First-principles data

When CaRhSi (space group P4/nmm) (treated as non-magnetic) is calculated with DFT-r2SCAN, the calculated density is 4.85 g/cc, the cohesive energy is 4.96 eV per atom and the N(E_F) is 0.45 per eV per atom.